Computed values

r2SCAN gives SrIr2SnSb (P4/nmm, no. 129) a Drude plasma frequency of 3.44 eV, a square root of the mean-square Fermi velocity of 4.11 ×10⁵ m/s, a ρ·λ of 19.5 ×10⁻¹⁶ Ω m², an ωp,min of 2.12 eV, a max. plasma freq. of 3.94 eV and a ρ0λ along the best axis of 15.2 ×10⁻¹⁶ Ω m². r2SCAN gives Y2FeAl3 (P63/mmc, no. 194) a Drude plasma frequency of 2.11 eV, a square root of the mean-square Fermi velocity of 2.21 ×10⁵ m/s, a ρ·λ of 27.0 ×10⁻¹⁶ Ω m², an ωp,min of 2.00 eV, a max. plasma freq. of 2.33 eV and a ρ0λ along the best axis of 20.1 ×10⁻¹⁶ Ω m². r2SCAN gives Ca2Ir4CuGe3 (P-4m2, no. 115) a Drude plasma frequency of 3.25 eV, a square root of the mean-square Fermi velocity of 4.57 ×10⁵ m/s, a ρ·λ of 21.7 ×10⁻¹⁶ Ω m², an ωp,min of 2.38 eV, a max. plasma freq. of 3.61 eV and a ρ0λ along the best axis of 17.8 ×10⁻¹⁶ Ω m². r2SCAN predicts that SrRhGa2 (Cmcm) has a Drude plasma frequency of 4.72 eV, a square root of the mean-square Fermi velocity of 6.31 ×10⁵ m/s, a ρ·λ of 14.9 ×10⁻¹⁶ Ω m², an ωp,min of 3.18 eV, a max. plasma freq. of 5.45 eV and a ρ0λ along the best axis of 11.5 ×10⁻¹⁶ Ω m². r2SCAN gives Sc2TiNbN4 (P2/m, no. 10) a Drude plasma frequency of 5.55 eV, a square root of the mean-square Fermi velocity of 5.94 ×10⁵ m/s, a ρ·λ of 10.1 ×10⁻¹⁶ Ω m², an ωp,min of 4.80 eV, a max. plasma freq. of 5.90 eV and a ρ0λ along the best axis of 9.09 ×10⁻¹⁶ Ω m². r2SCAN gives Zn2InGa6 (C2/m, no. 12) a Drude plasma frequency of 7.58 eV, a square root of the mean-square Fermi velocity of 11.0 ×10⁵ m/s, a ρ·λ of 10.1 ×10⁻¹⁶ Ω m², an ωp,min of 5.99 eV, a max. plasma freq. of 8.72 eV and a ρ0λ along the best axis of 8.24 ×10⁻¹⁶ Ω m². r2SCAN predicts that Ca3NiCu2Al6 (R-3m, no. 166) has a Drude plasma frequency of 4.28 eV, a square root of the mean-square Fermi velocity of 6.27 ×10⁵ m/s, a ρ·λ of 17.8 ×10⁻¹⁶ Ω m², an ωp,min of 3.68 eV, a max. plasma freq. of 4.55 eV and a ρ0λ along the best axis of 16.3 ×10⁻¹⁶ Ω m². r2SCAN gives Y2AlGe6 (C2/m, no. 12) a Drude plasma frequency of 3.19 eV, a square root of the mean-square Fermi velocity of 5.74 ×10⁵ m/s, a ρ·λ of 30.7 ×10⁻¹⁶ Ω m², an ωp,min of 2.15 eV, a max. plasma freq. of 3.72 eV and a ρ0λ along the best axis of 23.5 ×10⁻¹⁶ Ω m². r2SCAN gives Ni2Ru4Pt3 (C2/m, no. 12) a Drude plasma frequency of 4.01 eV, a square root of the mean-square Fermi velocity of 3.16 ×10⁵ m/s, a ρ·λ of 10.7 ×10⁻¹⁶ Ω m², an ωp,min of 3.02 eV, a max. plasma freq. of 4.61 eV and a ρ0λ along the best axis of 8.74 ×10⁻¹⁶ Ω m². r2SCAN gives Ca3Zn2Ge2 (C2/m, no. 12) a Drude plasma frequency of 3.41 eV, a square root of the mean-square Fermi velocity of 5.38 ×10⁵ m/s, a ρ·λ of 24.5 ×10⁻¹⁶ Ω m², an ωp,min of 1.89 eV, a max. plasma freq. of 4.31 eV and a ρ0λ along the best axis of 15.6 ×10⁻¹⁶ Ω m². r2SCAN predicts that Li2NiAl8 (P4/mmm, no. 123) has a Drude plasma frequency of 5.99 eV, a square root of the mean-square Fermi velocity of 8.72 ×10⁵ m/s, a ρ·λ of 12.8 ×10⁻¹⁶ Ω m², an ωp,min of 5.19 eV, a max. plasma freq. of 6.35 eV and a ρ0λ along the best axis of 11.7 ×10⁻¹⁶ Ω m². r2SCAN gives Sc10Al3Sb3 (P-62m, no. 189) a Drude plasma frequency of 1.75 eV, a square root of the mean-square Fermi velocity of 2.00 ×10⁵ m/s, a ρ·λ of 34.5 ×10⁻¹⁶ Ω m², an ωp,min of 1.47 eV, a max. plasma freq. of 1.87 eV and a ρ0λ along the best axis of 30.4 ×10⁻¹⁶ Ω m². r2SCAN predicts that VCoGa5 (P4/mmm, no. 123) has a Drude plasma frequency of 3.75 eV, a square root of the mean-square Fermi velocity of 4.23 ×10⁵ m/s, a ρ·λ of 16.2 ×10⁻¹⁶ Ω m², an ωp,min of 2.67 eV, a max. plasma freq. of 4.19 eV and a ρ0λ along the best axis of 13.5 ×10⁻¹⁶ Ω m². r2SCAN gives SrPt2Sb2 (C2/m, no. 12) a Drude plasma frequency of 4.54 eV, a square root of the mean-square Fermi velocity of 6.90 ×10⁵ m/s, a ρ·λ of 17.0 ×10⁻¹⁶ Ω m², an ωp,min of 4.46 eV, a max. plasma freq. of 4.67 eV and a ρ0λ along the best axis of 16.5 ×10⁻¹⁶ Ω m². r2SCAN predicts that TaFe2Ni9 (P4/mmm, no. 123) has a Drude plasma frequency of 2.60 eV, a square root of the mean-square Fermi velocity of 2.43 ×10⁵ m/s, a ρ·λ of 23.0 ×10⁻¹⁶ Ω m², an ωp,min of 1.40 eV, a max. plasma freq. of 3.02 eV and a ρ0λ along the best axis of 16.1 ×10⁻¹⁶ Ω m². r2SCAN predicts that Sc4PdIn12 (Im-3m, no. 229) has a Drude plasma frequency of 2.92 eV, a square root of the mean-square Fermi velocity of 4.80 ×10⁵ m/s and a ρ·λ of 31.3 ×10⁻¹⁶ Ω m². r²SCAN+U gives FeGa2TeO8 (Cmmm, no. 65) a Drude plasma frequency of 1.93 eV, a square root of the mean-square Fermi velocity of 2.85 ×10⁵ m/s, a ρ·λ of 49.6 ×10⁻¹⁶ Ω m², an ωp,min of 0.52 eV, a max. plasma freq. of 3.18 eV and a ρ0λ along the best axis of 22.5 ×10⁻¹⁶ Ω m². r2SCAN predicts that ZrZnGa6 (Cmmm, no. 65) has a Drude plasma frequency of 5.70 eV, a square root of the mean-square Fermi velocity of 8.75 ×10⁵ m/s, a ρ·λ of 14.2 ×10⁻¹⁶ Ω m², an ωp,min of 5.36 eV, a max. plasma freq. of 6.28 eV and a ρ0λ along the best axis of 11.8 ×10⁻¹⁶ Ω m². r2SCAN gives Mn3Co (Immm) a Drude plasma frequency of 3.08 eV, a square root of the mean-square Fermi velocity of 3.01 ×10⁵ m/s, a ρ·λ of 18.0 ×10⁻¹⁶ Ω m², an ωp,min of 2.70 eV, a max. plasma freq. of 3.54 eV and a ρ0λ along the best axis of 16.4 ×10⁻¹⁶ Ω m². r2SCAN gives La7Os4C9 (C2/m, no. 12) a Drude plasma frequency of 1.24 eV, a square root of the mean-square Fermi velocity of 1.85 ×10⁵ m/s, a ρ·λ of 62.9 ×10⁻¹⁶ Ω m², an ωp,min of 1.11 eV, a max. plasma freq. of 1.41 eV and a ρ0λ along the best axis of 47.3 ×10⁻¹⁶ Ω m². r2SCAN gives La6NiIr3 (P21/m, no. 11) a Drude plasma frequency of 1.96 eV, a square root of the mean-square Fermi velocity of 2.54 ×10⁵ m/s, a ρ·λ of 35.1 ×10⁻¹⁶ Ω m², an ωp,min of 1.83 eV, a max. plasma freq. of 2.06 eV and a ρ0λ along the best axis of 33.0 ×10⁻¹⁶ Ω m². r2SCAN predicts that SrYMg4 (F-43m, no. 216) has a Drude plasma frequency of 3.49 eV, a square root of the mean-square Fermi velocity of 4.63 ×10⁵ m/s and a ρ·λ of 19.2 ×10⁻¹⁶ Ω m². r2SCAN predicts that Ag4In3 (I4/mmm, no. 139) has a Drude plasma frequency of 6.91 eV, a square root of the mean-square Fermi velocity of 11.2 ×10⁵ m/s, a ρ·λ of 12.4 ×10⁻¹⁶ Ω m², an ωp,min of 6.32 eV, a max. plasma freq. of 7.19 eV and a ρ0λ along the best axis of 11.3 ×10⁻¹⁶ Ω m². r2SCAN predicts that Ti2W (P21/m, no. 11) has a Drude plasma frequency of 2.52 eV, a square root of the mean-square Fermi velocity of 1.83 ×10⁵ m/s, a ρ·λ of 16.1 ×10⁻¹⁶ Ω m², an ωp,min of 2.45 eV, a max. plasma freq. of 2.57 eV and a ρ0λ along the best axis of 15.4 ×10⁻¹⁶ Ω m². r2SCAN gives Y2Fe2Ni15 (R-3m) a Drude plasma frequency of 3.22 eV, a square root of the mean-square Fermi velocity of 2.26 ×10⁵ m/s, a ρ·λ of 15.0 ×10⁻¹⁶ Ω m², an ωp,min of 3.19 eV, a max. plasma freq. of 3.30 eV and a ρ0λ along the best axis of 12.7 ×10⁻¹⁶ Ω m². r2SCAN predicts that Pd2Pt3Ag (P-3m1, no. 164) has a Drude plasma frequency of 6.18 eV, a square root of the mean-square Fermi velocity of 4.19 ×10⁵ m/s, a ρ·λ of 6.70 ×10⁻¹⁶ Ω m², an ωp,min of 3.98 eV, a max. plasma freq. of 7.03 eV and a ρ0λ along the best axis of 5.33 ×10⁻¹⁶ Ω m². r2SCAN gives Nb4Au (Fmmm, no. 69) a Drude plasma frequency of 5.61 eV, a square root of the mean-square Fermi velocity of 4.85 ×10⁵ m/s, a ρ·λ of 8.59 ×10⁻¹⁶ Ω m², an ωp,min of 3.78 eV, a max. plasma freq. of 6.73 eV and a ρ0λ along the best axis of 5.80 ×10⁻¹⁶ Ω m². r2SCAN predicts that LaPd2Sn (P63/mmc, no. 194) has a Drude plasma frequency of 4.94 eV, a square root of the mean-square Fermi velocity of 5.90 ×10⁵ m/s, a ρ·λ of 12.8 ×10⁻¹⁶ Ω m², an ωp,min of 4.08 eV, a max. plasma freq. of 5.32 eV and a ρ0λ along the best axis of 12.0 ×10⁻¹⁶ Ω m². r2SCAN gives Y3HgCd3Ga2 (P-62m, no. 189) a Drude plasma frequency of 2.82 eV, a square root of the mean-square Fermi velocity of 4.66 ×10⁵ m/s, a ρ·λ of 31.2 ×10⁻¹⁶ Ω m², an ωp,min of 2.47 eV, a max. plasma freq. of 3.41 eV and a ρ0λ along the best axis of 22.6 ×10⁻¹⁶ Ω m². r2SCAN predicts that ScNiIn2 (Cmcm, no. 63) has a Drude plasma frequency of 3.66 eV, a square root of the mean-square Fermi velocity of 4.87 ×10⁵ m/s, a ρ·λ of 18.9 ×10⁻¹⁶ Ω m², an ωp,min of 2.89 eV, a max. plasma freq. of 4.35 eV and a ρ0λ along the best axis of 13.6 ×10⁻¹⁶ Ω m². r2SCAN predicts that Hf2RuAu3 (P4mm) has a Drude plasma frequency of 2.88 eV, a square root of the mean-square Fermi velocity of 5.27 ×10⁵ m/s, a ρ·λ of 31.6 ×10⁻¹⁶ Ω m², an ωp,min of 2.83 eV, a max. plasma freq. of 2.99 eV and a ρ0λ along the best axis of 28.0 ×10⁻¹⁶ Ω m². r2SCAN predicts that Sc8Rh2Al (Imm2, no. 44) has a Drude plasma frequency of 1.84 eV, a square root of the mean-square Fermi velocity of 2.01 ×10⁵ m/s, a ρ·λ of 31.1 ×10⁻¹⁶ Ω m², an ωp,min of 1.64 eV, a max. plasma freq. of 2.07 eV and a ρ0λ along the best axis of 26.1 ×10⁻¹⁶ Ω m².